bare MgO(100), surface Mg atom (bonded to 5 O, and to Cl of the adsorbate; 0.1 Å above the adsorbate-free surface's top heavy atom; one of 4 alike) beside intact adsorbed TaCl5, coverage 0.71 per nm² by HSE06 ΔSCF on r²SCAN+rVV10 geometries (remark: its lab check passed, but had no case like this; a bond of the surface opens) => Mg 2p3/2 BE shift from the substrate signal 0.89 eV